First-principles data

[revTPSS] ordered Sc0.25In0.5Ga0.25N (space group Cm, No. 8), external pressure of 7.5 GPa (remark: doubtful): harmonic mean of the directional hole effective masses = 1.220 mₑ
[DFT-r2SCAN] Tl2BiAsSnS6 (space group P3, No. 143), at the lattice parameters of K2BiAsSnS6: harmonic mean of the directional hole effective masses = 1.119 mₑ
[DFT-r2SCAN] ordered W0.75Mo0.25S1.75Te0.25, isolated sheet (remark: doubtful): harmonic mean of the directional hole effective masses = 2.708 mₑ
[rSCAN] TaVNb2O10 (space group Cm, No. 8), external pressure of 5 GPa (remark: doubtful: the cells may differ in a second way, such as a distortion that only some of them made, so their differences needn't come from the stated change): harmonic mean of the directional hole effective masses = 1.993 mₑ
[DFT (LDA)] ordered WS1.25Se0.75 (space group P3m1, No. 156), ε_biax = -1% in the (0001) plane: harmonic mean of the directional hole effective masses = 0.889 mₑ
[DFT-PBEsol] rutile (TiO2), ε_biax = -0.75% in the (001) plane: harmonic mean of the directional hole effective masses = 2.310 mₑ, strain energy = 1.357 meV/atom, average in-plane stress (tensile positive) = -2.830 GPa; vs observed: unstrained TiO2 (anatase, I41/amd): hole mass = 0.8 m_e (298 K)
[DFT-PBEsol] YLaSi2O7 (space group C2, No. 5) (remark: doubtful): harmonic mean of the directional hole effective masses = 2.442 mₑ
[vdW-DF] ordered Cd0.5Zn0.5Se0.75Te0.25 (space group Pm, No. 6): harmonic mean of the directional hole effective masses = 0.180 mₑ
[GLLB-SC] YGaAl4N6 (space group Cm, No. 8), +4.5% biaxial strain in (100), no Poisson relaxation: harmonic mean of the directional hole effective masses = 1.704 mₑ
[DFT-r2SCAN] ordered Sc0.6In0.4N (space group I4/mmm, No. 139), +0.75% [001] uniaxial strain: harmonic mean of the directional hole effective masses = 0.536 mₑ
[DFT-PBEsol] rhombohedral In2O3 (remark: doubtful): harmonic mean of the directional hole effective masses = 1.624 mₑ
[DFT-PBEsol] ordered AlP0.5As0.25Sb0.25 (space group Pmm2, No. 25), ε_biax = -2% in the (010) plane (remark: doubtful: the gap is so narrow that the bands may be inverted): harmonic mean of the directional hole effective masses = 0.358 mₑ
[DFT (LDA)] InGaAlP3 (space group Cm, No. 8): harmonic mean of the directional hole effective masses = 0.245 mₑ
[DFT-PBEsol] ordered In0.5Ga0.5N (space group Cm, No. 8), under uniaxial strain of -1.5% in the [010] direction, other dimensions fixed (remark: doubtful: the gap is so narrow that the bands may be inverted): harmonic mean of the directional hole effective masses = 0.160 mₑ
[DFT-r2SCAN] ordered Si0.5Ge0.5 (space group R3m, No. 160), ε_biax = +1% in the (11-20) plane: harmonic mean of the directional hole effective masses = 0.141 mₑ
[DFT-r2SCAN] Ta3VO10 (space group Pm), at 15 GPa: harmonic mean of the directional hole effective masses = 2.122 mₑ